Calculated properties

Compound & Symmetry & System & experiment & Functional & Remark & Result \\
\hline
HgCdSSe & No. 156 & - & - & PET-OMat-S (machine-learned potential) & - & Voigt–Reuss–Hill shear modulus 14.95 GPa; polycrystalline Young's modulus (Hill) 40.53 GPa; elastic stiffness c11 67.12 GPa; elastic stiffness c12 39.61 GPa; elastic stiffness c13 32.14 GPa; elastic stiffness c33 79.70 GPa \\
Hg2Cd3Se3Te2 & No. 160 & at 4 GPa & - & SOGGA & - & N(E) within ~0.2 eV of EF 0.357 states/eV per atom \\
MgPdAu6 & I4/mmm & -2.4% biaxial strain in the (001) plane & - & BLYP & - & N(E) within ~0.2 eV of EF 0.277 states/eV per atom \\
SnVO4 & No. 26 & - & - & r2SCAN+rVV10 & - & computed bandgap 0.61 eV \\
GaSc3Y2N6 & No. 99 & at 5 GPa & - & HSE12 & - & computed bandgap 1.54 eV \\
LuBaTe2Cl & No. 123 & - & - & HSE06 hybrid DFT & - & calculated density 5.671 g/cm³; mean nearest-neighbour distance 2.975 angstrom; unit-cell parameter a 5.887 angstrom; c-axis length 5.094 angstrom; mean bond length between the Cl site and its 2 nearest neighbours 2.547 angstrom \\
MoPbF6 & No. 149 & - & - & r2SCAN meta-GGA & - & atomic volume 17.0 Å³ per atom \\
coesite (SiO2) & C2/c & -1.6% uniaxial strain along [001] & unstrained SiO2 (phase not stated): band gap = 9.1 eV (298 K) & DD-RSH-CAM & doubtful: a label or description may not fit the structure that was computed & computed bandgap 10.45 eV \\
C2H9N4O4Bi & No. 9 & - & - & SevenNet-0+D3(BJ) (machine-learned potential) & - & enthalpy of formation -0.70 eV atom⁻¹ \\
Fe3Co3Ni & I4mm & -1.2% biaxial strain in the (110) plane & - & EAM (force field) & - & strain-induced change in total energy 1.068 meV per atom; average in-plane stress (tensile positive) -1.397 GPa \\
C13H10N4O5 & No. 5 & at 0.5 GPa & - & r2SCAN+D3(BJ)-ATM & - & computed bandgap 2.01 eV \\
VNa3Te4 & No. 217 & - & - & evGW@r2SCAN & - & computed bandgap 1.45 eV \\